Crystal  Space group  System  Functional  Remark  Result
the aqueous oxidation of the Si-Sn bond of SiF3-SnH3 (a cluster model of SiGeSn) by HO2⁻  -  3 further explicit waters, etchant at 1 mol/L, a second alternative to the lowest path found, multistep oxidation  ωB97M-V/C-PCM//B3LYP-D4  this method missed its lab check  ΔG‡(25 °C, largest rise from reactants or any earlier minimum) 58.9 kJ/mol
zircon (O4SiZr)  -  V_O center, net spin 1 μB at charge +1 and 0 μB at charge 0  DFT (r2SCAN)  one charge is never the lowest (negative U); such values missed their lab check  0 K emission peak width (FWHM) for capture of a CBM electron by the +1 charge state 0.58 eV; PL band width W(0 K) for hole capture by the 0 state 0.60 eV
coherent Si0.5Ge0.5/Si(001) heterostructure with Si0.5Ge0.5 strained to the substrate  -  Si atom (bonded to 2 Si at 2.36 to 2.48 Å and 1 Ge at 2.39 Å; 2.1 Å from the defect's centre; 6.3 Å into the Si0.5Ge0.5 from the interface) at a Si vacancy (charge 0; 7.7 Å into the Si0.5Ge0.5 from the interface) in a stack  r2SCAN ΔSCF on HSE06 geometries  atoms' shifts narrowly missed their lab check; one small model of the interface; the frozen core made Si's shifts 12% too large in test molecules  Si 2p core-level shift relative to the mean binding energy inside defect-free Si0.5Ge0.5 -0.01 eV
CoSi2(111) without adsorbates, its outer trilayer consisting of one Co plane between two Si planes  -  surface Si atom (bonded to 3 Co and 2 Si, and to Br and Ti of the adsorbate; 0.1 Å below the adsorbate-free surface's top heavy atom) beside reacted TiBr4 (split into Br3Ti (on Co and Si) and Br (on Co and Si)), coverage 0.91 per nm²  r2SCAN on r2SCAN+rVV10 geometries  other products may be lower  Si Bader charge (ground state) 0.66 e; Bader atomic charge q(Si) in the core-hole final state, hole charge counted -0.29 e
zinc-blende InP  -  (N_P + P_In) complex, charge 0, C3v symmetry, local vibrational mode: the 4th highest of 7 found about its light atoms, mostly of atoms other than the defect's N and P, 2-fold degenerate, in a phonon gap  DFT (r2SCAN)  further local modes may be missing  fraction of the mode's kinetic energy on one P atom 2.28 Å from the defect P (largest among 3 such atoms) 0.18; mode kinetic energy fraction on the 2nd largest contributor of the 3 P neighbors 2.28 Å from the defect's P 0.17; weight in the mode's kinetic energy distribution (KED) of a single P at 2.28 Å from the defect P, 3rd highest of 3 such atoms 0.15; fraction of the mode's kinetic energy on a nearby P atom 0.07; fraction of the mode's kinetic energy localized on the defect's P atom 0.04
monoclinic GaInO4Zn  P2/m  (Li_Zn + N_O) complex, with its cations ordered, on the O site with 2 Ga + 2 Zn neighbours at a mean 2.03 Å, net spin 2 μB at charge +2 and 1 μB at charge +1, in a metastable form at charge +1  r2SCAN + one-dimensional multiphonon theory with HSE06 coupling  one charge is never the lowest (negative U); from an extrapolated curve; other routes probably dominate; such values missed their lab check badly, and real capture can be far faster  hole capture cross-section σ_p at 300 K via direct multiphonon emission, defect charge q = +1 before capture 5.7e-23 cm²
HfZrO4  Pc  C on O's site, on the O site with 2 Hf + 2 Zr neighbours at a mean 2.19 Å, net spin 0 μB at charge +2 and 1 μB at charge +1, in a metastable form at charge +2  DD-r2SCAN  one charge is never the lowest (negative U); the host also self-traps holes; such barriers missed their lab check, and real ones can be far lower  hole capture barrier E_b (classical, CCD, initial charge state q = +1) 0.62 eV; non-radiative hole-capture barrier by Marcus theory, starting from charge state +1 0.47 eV
gaseous Re(OH)3  -  name: trihydroxorhenium  binary-encounter-Bethe (BEB) theory on G0W0 levels//ωB97X-D3(BJ)  not checked against measurements  σ_ion (total, electron impact, 50 eV) 11.7 Å²; σ_ion (total, electron impact, 70 eV) 12.4 Å²; σ_ion (total, electron impact, 100 eV) 12.3 Å²; σ_ion (total, electron impact, 200 eV) 10.2 Å²; σ_ion (total, electron impact, 500 eV) 6.22 Å²; σ_ion (total, electron impact, 1000 eV) 3.83 Å²
the reaction Ru(CH2CHCHCH2)(PhEt)* → Ru(CH2CHCHCH)(PhEt)* + H* on Ru(10-15) precovered with 5.9 NH per nm²  -  1.69 nm² cell, PhEt: ethylbenzene  RPBE//rev-vdW-DF2  the layer rearranges into a higher form than its reference, and a lower one may exist; the search may have missed a lower arrangement of the layer; it binds differently on the clean surface  TS energy shift, covered minus clean surface, gas-referenced 1.91 eV
amorphous gallium zinc oxide with an atomic Ga:Zn ratio of 5:1  -  O atom (of a hydroxyl; neighbours Ga at 1.86 Å (which has 4 O), Ga at 1.89 Å (4 O); H at 1.001 Å; 1.0 Å from the defect) at an O vacancy holding two H (charge +2; as one H on metal and a hydroxyl; the missing O was bonded to 3 Ga; nearest metals Ga at 1.6 Å, Ga at 2.6 Å, Ga at 3.0 Å, Ga at 3.3 Å and Ga at 3.3 Å)  DFT (r2SCAN)  not checked against measurements; a learned potential made the glass; without the cell's charged background, about 0.2 eV higher per unit of positive charge; with the core hole its sign may differ  initial-state contribution to the O 1s binding energy shift from the average over O atoms in the defect-free film 1.07 eV; O 1s binding energy shift without final-state effects, relative to the same atom in the absence of the defect 1.34 eV
4H-CSi  -  (N_C + N_i) complex, on the hexagonal site of C, net spin 1 μB at charge +1 and 0 μB at charge 0, in a metastable form at charge +1  HISS  such values missed their lab check  0 K emission peak width (FWHM) for capture of a CBM electron by the +1 charge state 0.52 eV
reaction HI* → H* + I* on Rh(111) precovered with 1.9 (Cp) per nm²  -  1.57 nm² cell  r2SCAN+rVV10//rev-vdW-DF2  not checked against measurements; the slab's lower magnetic state isn't used  energy change of the surface reaction, each species adsorbed on its own -2.32 eV
Mg_6 cluster on α-cristobalite SiO2(101) with 4.9 single silanols per nm²  -  lowest form found, unreacted with the surface  HSE06+D3(BJ)//r2SCAN+rVV10  the same calculation in r2SCAN+rVV10 missed its lab check; may include a change of the surface itself  E_b/n relative to isolated adatoms (positive = attractive) 0.36 eV; E_b = (E_slab + n E_atom − E_cluster/slab)/n 0.67 eV; energy to split into supported clusters of 4 and 2 atoms 0.78 eV
Ta4N5  I4/m  Nb on Ta's site, rich limits set by the pure elements or spontaneous vacancies, ignoring other compounds  DFT (r2SCAN)  not checked against measurements  defect formation energy of dissolved Nb, Ta-rich chemical potentials, bulk Nb reference -0.04 eV; defect formation energy of dissolved Nb, N-rich chemical potentials, bulk Nb reference -2.00 eV
an N vacancy with added H near the interface of Si3N4 on the polar faces of GaN  -  3.9 Å into the GaN from interface 1, the Ga face, (0001), of GaN against Si3N4  HISS  one site in one model; the passivant doesn't stay bonded at the defect; not checked against measurements  energy released on binding a free H atom, with the defect in charge state +2 both before and after 3.45 eV; E_b vs. free H atom (E_F = E_V of GaN, positive when bound) 2.54 eV; H binding energy E_b (free-atom reference, positive if bound, E_F at GaN midgap) 2.26 eV
α-Ge  -  (Sb_Ge + V_Ge) complex, at the measured lattice, charge 0, spin 1/2, about Cs symmetry, nucleus: Ge with 3 Ge at 2.45 Å and 1 Sb at 2.66 Å, 6.06 Å from the atom with the most spin  PBEsol on HSE06 geometries  another electronic state than HSE06's  site spin magnetisation (Voronoi-cell integration) 0.006 electrons
gas-phase abstraction Ni(EtCp)2 + CH3 → Ni(cyclo[C(CH2CH2)CHCHCHCH])(EtCp) + CH4  -  -  r2SCAN-D4//ωB97X-D3(BJ)  the same calculation in ωB97M-V missed its lab check on transition metals' reaction enthalpies  enthalpy change from reactants to products at 298 K -50.7 kJ/mol
the transition state of the gas-phase ligand exchange Pt(CH2CHCH2)2 + AlH3 → PtH(CH2CHCH2) + AlH2(CH2CHCH2)  -  singlet path, step 1 of 2  ωB97X-D3(BJ)  -  imag. freq. (abs. value) 171 1/cm; Pt–Al bond length (additional bond between the reactants) 2.52 Å; bond order (Mayer) of the additional Pt···Al bonding interaction between the reactants 0.41; Hirshfeld group charge Q of the atoms originating from the first reactant 0.20 e
2H-MoS2 (P63/mmc) substitutionally doped with tantalum to 5.8×10²⁰ cm⁻³ (3.12% of the molybdenum sites)  -  bulk layered crystal, periodic array of neutral dopants, at the undoped r2SCAN+rVV10 lattice, no spin-orbit coupling  r2SCAN on r2SCAN+rVV10 geometries  not checked against measurements  host-core-aligned shift of the valence band maximum (VBM) with doping 0.059 eV; unfolded weight at the valence band edge E_v 96 %; Ta character at the top of the valence band 2.1 %; energy shift of the bottom of the conduction band on doping, with the cores of the host atoms lined up 0.026 eV; conduction-band-edge spectral weight after doping 97 %; atom-projected weight of Ta at the conduction band edge E_C 0.3 %
β-Ga2O3  C2/m  (Be_Ga + V_O) complex, charge 0, spin 1/2, on the Ga site with 4 O at a mean 1.84 Å and the O site with 3 Ga at a mean 1.91 Å, about Cs symmetry, nucleus: O with 3 Ga at 1.83 to 1.93 Å, 1.93 Å from the atom with the most spin, mean of 2 alike  DD-PBE0 on HSE06 geometries  this charge is never the stable one  ¹⁷O isotropic hyperfine coupling constant -57.6 MHz; electron–nuclear dipolar coupling constant T for ¹⁷O (A∥ = A_iso + 2T) -3.45 MHz; oxygen-17 quadrupole coupling constant (QCC) 6.83 MHz; site spin magnetisation (Voronoi-cell integration) 0.034 electrons
hexagonal B2Nb  P6/mmm  Pd_Nb center  DFT (r2SCAN)  -  q_Bader(Pd) -0.04 e; μ(Pd) 0 μB; trace of the relaxation volume tensor 2.2 Å^3; minimum Pd-B distance 2.22 Å; minimum Pd-Nb distance 2.70 Å
unfunctionalized RuAl(110)  -  ordered monolayer of the carboxylic acid C12H24O3 (R-COOH → RCOO* + ½ H2, R = 11-hydroxyundecyl), 5.32 molecules per nm², 2 per cell  r2SCAN+rVV10 on rev-vdW-DF2 geometries  this kind of calculation missed its lab check; r2SCAN+rVV10's magnetism here may be an artefact; such changes were mostly too negative  overlayer-induced change in work function ΔW -0.85 eV
tetragonal O2Ru  P4_2/mnm  C diffusing interstitially, at the highest saddle for diffusion along [001], C next to 2 O  DFT (r2SCAN)  run without spin, though r2SCAN would give the crystal moments  energy ħω of the lower of the two C modes transverse to the diffusion path (frozen lattice) 112 meV; ħω of C (stiffer of two modes perpendicular to the path, fixed host) 155 meV
V_OH defect (one H inside an O vacancy) in a-In-Ga-Mg-O with In:Ga:Mg = 1:1:1  -  mean over sites  HSE06 (relaxed in HSE06)  a learned potential made the glass; not checked against measurements  vacancy-filling energy per H relative to H2 gas, with charge 0 empty and +1 filled and the Fermi energy at the conduction-band minimum (negative if favorable) 0.22 eV; vacancy-filling energy per H relative to H2 gas, with charge +2 empty and +1 filled and the Fermi energy at the conduction-band minimum (negative if favorable) -1.00 eV